Compound; System; Theory; Remark; Result
gas-phase reaction HfCl3I → HfCl2I + Cl; -; ωB97M(2)//PBE0-D3(BJ); not checked against measurements; bond dissociation enthalpy at 298 K 503.0 kJ/mol
the gas-phase reaction Mg(iPr)2 → Mg(iPr) + iPr; -; CCSD(T)//PBE0-D3(BJ); not checked against measurements; bond dissociation enthalpy at 298 K 210.7 kJ/mol
gas-phase reaction Si(NCO)4 → Si(NCO)3 + NCO; -; PBE0-D3(BJ); not checked against measurements; "bond dissociation enthalpy at 298 K 502.1 kJ/mol; reaction entropy at 298 K and 1 bar 173 J/(mol K)"
gas-phase reaction LaI2 → LaI + I; -; r²SCAN-D4//PBE0-D3(BJ); "not checked against measurements; a ground state's spin is unsure"; bond dissociation enthalpy at 298 K 369.1 kJ/mol
gas-phase reaction Ti(NCO)(NMe2)3 → Ti(NMe2)3 + NCO; -; PBE0-D3(BJ); not checked against measurements; "bond dissociation enthalpy at 298 K 474.5 kJ/mol; reaction entropy at 298 K and 1 bar 170 J/(mol K)"
the gas-phase reaction ZnMe(vinyl) → ZnMe + vinyl; -; r²SCAN-D4//PBE0-D3(BJ); not checked against measurements; bond dissociation enthalpy at 298 K 315.8 kJ/mol
gas-phase reaction Si(NMe2)(OH)3 → Si(NMe2)(OH)2 + OH; -; ωB97M-V//PBE0-D3(BJ); not checked against measurements; "bond dissociation enthalpy at 298 K 567.8 kJ/mol; Gibbs energy of reaction at 298 K and 1 bar 521 kJ/mol; Gibbs energy of reaction at 500 K and 1 bar 489 kJ/mol; Gibbs energy of reaction at 700 K and 1 bar 457 kJ/mol"
gas-phase reaction Ca(Me-amd)2 → Ca(Me-amd) + Me-amd; Me-amd: N,N'-dimethylacetamidinato; ωB97M-V//PBE0-D3(BJ); not checked against measurements; "bond dissociation enthalpy at 298 K 426.7 kJ/mol; Gibbs energy of reaction at 298 K and 1 bar 370 kJ/mol; Gibbs energy of reaction at 500 K and 1 bar 328 kJ/mol; Gibbs energy of reaction at 700 K and 1 bar 288 kJ/mol"
the gas-phase reaction GaMe3(NH2Me) → GaMe3 + MeNH2; -; PBE0-D3(BJ); this method missed its lab check; "bond dissociation enthalpy at 298 K 77.1 kJ/mol; reaction entropy at 298 K and 1 bar 159 J/(mol K)"
gas-phase reaction SnMe3(hmds) → SnMe3 + hmds; hmds: bis(trimethylsilyl)amido; r²SCAN-D4//PBE0-D3(BJ); not checked against measurements; bond dissociation enthalpy at 298 K 317.4 kJ/mol
the gas-phase reaction AlCl2(NEtMe) → AlCl2 + NEtMe; -; CCSD(T)//PBE0-D3(BJ); not checked against measurements; bond dissociation enthalpy at 298 K 393.7 kJ/mol
gas-phase reaction MoO2(Me-amd)2 → MoO(Me-amd)2 + O; Me-amd: N,N'-dimethylacetamidinato; r²SCAN-D4//PBE0-D3(BJ); not checked against measurements; bond dissociation enthalpy at 298 K 537.6 kJ/mol
the gas-phase reaction GeMe(NH2)3 → Ge(NH2)3 + Me; -; CCSD(T)//PBE0-D3(BJ); -; bond dissociation enthalpy at 298 K 331.2 kJ/mol
gas-phase reaction Te(SH)2 → Te(SH) + SH; -; PBE0-D3(BJ); not checked against measurements; "bond dissociation enthalpy at 298 K 221.0 kJ/mol; reaction entropy at 298 K and 1 bar 147 J/(mol K)"
the gas-phase reaction TiCl4(AsH3) → TiCl4 + AsH3; -; PBE0-D3(BJ); not checked against measurements; "bond dissociation enthalpy at 298 K 11.1 kJ/mol; reaction entropy at 298 K and 1 bar 133 J/(mol K)"
gas-phase reaction BCl2I → BClI + Cl; -; r²SCAN-D4//PBE0-D3(BJ); not checked against measurements; bond dissociation enthalpy at 298 K 473.3 kJ/mol
gas-phase reaction SnCl4 → SnCl3 + Cl; -; PBE0-D3(BJ); -; "bond dissociation enthalpy at 298 K 341.0 kJ/mol; reaction entropy at 298 K and 1 bar 149 J/(mol K)"
the gas-phase reaction InH2I → InH2 + I; -; PBE0-D3(BJ); not checked against measurements; "bond dissociation enthalpy at 298 K 296.4 kJ/mol; reaction entropy at 298 K and 1 bar 120 J/(mol K)"
gas-phase reaction Os(PF3)4 → Os(PF3)3 + PF3; -; ωB97M(2)//PBE0-D3(BJ); "this method missed its lab check; a ground state's spin is unsure"; bond dissociation enthalpy at 298 K 226.7 kJ/mol
gas-phase reaction BCl3(PH3) → BCl3 + PH3; -; PBE0-D3(BJ); this method missed its lab check; "bond dissociation enthalpy at 298 K 35.3 kJ/mol; reaction entropy at 298 K and 1 bar 146 J/(mol K)"
gas-phase reaction Ru(dmp)3 → Ru(dmp)2 + dmp; dmp: 3-dimethylaminopropyl; r²SCAN-D4//PBE0-D3(BJ); not checked against measurements; bond dissociation enthalpy at 298 K 180.8 kJ/mol
gas-phase reaction BCl2(StBu) → BCl2 + StBu; -; ωB97M(2)//PBE0-D3(BJ); not checked against measurements; bond dissociation enthalpy at 298 K 432.4 kJ/mol
the gas-phase reaction VO(OMe)3 → VO(OMe)2 + OMe; -; ωB97M(2)//PBE0-D3(BJ); not checked against measurements; bond dissociation enthalpy at 298 K 377.1 kJ/mol
gas-phase reaction SnCl(NH2)3 → Sn(NH2)3 + Cl; -; PBE0-D3(BJ); -; "bond dissociation enthalpy at 298 K 376.1 kJ/mol; reaction entropy at 298 K and 1 bar 129 J/(mol K)"
gas-phase reaction AlMe2(hmds) → AlMe2 + hmds; hmds: bis(trimethylsilyl)amido; ωB97M-V//PBE0-D3(BJ); not checked against measurements; "bond dissociation enthalpy at 298 K 483.3 kJ/mol; Gibbs energy of reaction at 298 K and 1 bar 422 kJ/mol; Gibbs energy of reaction at 500 K and 1 bar 379 kJ/mol; Gibbs energy of reaction at 700 K and 1 bar 338 kJ/mol"
gas-phase reaction Ir(CO)3(NO) → Ir(CO)3 + NO; -; r²SCAN-D4//PBE0-D3(BJ); not checked against measurements; bond dissociation enthalpy at 298 K 218.1 kJ/mol
gas-phase reaction Ni(CO)3(NMe3) → Ni(CO)2(NMe3) + CO; -; ωB97M-V//PBE0-D3(BJ); this method missed its lab check; "bond dissociation enthalpy at 298 K 96.6 kJ/mol; Gibbs energy of reaction at 298 K and 1 bar 46 kJ/mol; Gibbs energy of reaction at 500 K and 1 bar 10 kJ/mol; Gibbs energy of reaction at 700 K and 1 bar -25 kJ/mol"
gas-phase reaction Cu(iPrCp) → Cu + iPrCp; -; ωB97M-V//PBE0-D3(BJ); not checked against measurements; "bond dissociation enthalpy at 298 K 223.1 kJ/mol; Gibbs energy of reaction at 298 K and 1 bar 182 kJ/mol; Gibbs energy of reaction at 500 K and 1 bar 154 kJ/mol; Gibbs energy of reaction at 700 K and 1 bar 125 kJ/mol"
gas-phase reaction ZrCl → Zr + Cl; -; ωB97M(2)//PBE0-D3(BJ); "not checked against measurements; spin-orbit coupling is treated only roughly; a ground state's spin is unsure"; bond dissociation enthalpy at 298 K 452.6 kJ/mol
gas-phase reaction InH2(iBu) → InH2 + iBu; -; CCSD(T)//PBE0-D3(BJ); not checked against measurements; bond dissociation enthalpy at 298 K 258.4 kJ/mol
the gas-phase reaction SiMe3I → SiMe3 + I; -; ωB97M-V//PBE0-D3(BJ) in PySCF; -; bond dissociation enthalpy at 298 K 337.5 kJ/mol
gas-phase reaction WOF4(NH3) → WOF4 + NH3; -; r²SCAN-D4//PBE0-D3(BJ); this method missed its lab check; bond dissociation enthalpy at 298 K 101.6 kJ/mol